crystal; symmetry; functional; result
SnFe₂I₈; #12; r2SCAN+U+rVV10; largest spin moment within a sphere 3.79 μB
EuLaI₄; #15; r2SCAN+rVV10; "log moment slope with log volume 0.12; hydrostatic bulk modulus 26.9 GPa"